Calculated properties

formula & symmetry & theory & mean atomic volume [Å3/atom] \\
\hline
cubic Co$_{3}$NiMn$_{4}$ & Im-3m & PET-OMat-S (machine-learned potential) & 11.9 \\
orthorhombic Ti$_{6}$CrMn$_{2}$Ir$_{3}$ & Cmmm & r²SCAN & 14.0 \\
monoclinic Ta$_{2}$Nb$_{4}$CN$_{5}$ & C2/m & PBEsol & 10.5 \\
tetragonal TaCo$_{4}$ & I4/m & PBEsol & 11.5 \\
orthorhombic Fe$_{5}$Ag$_{2}$Pt$_{2}$Ni & Pmm2 & EAM (force field) & 13.2 \\
orthorhombic La$_{4}$PtSeTeS & Imma & PBEsol & 28.1 \\
RbLi2F3 & I4/mmm & PET-MAD-S 1.6 (machine-learned potential) & 12.1 \\
hexagonal HNiOCl & P6$_{3}$mc & SevenNet-0 (machine-learned potential) & 13.3 \\
orthorhombic Cr$_{4}$N & Fdd2 & MACE-MPA-0 (machine-learned potential) & 10.6 \\
monoclinic Ba$_{8}$GaFe$_{3}$Se$_{4}$ & Cm & PBEsol & 34.7 \\
monoclinic Hf$_{4}$S$_{5}$SeTe$_{2}$ & Pm & HSE06+D3 & 25.6 \\
orthorhombic VMoRu$_{6}$ & Amm2 & PBEsol & 13.5 \\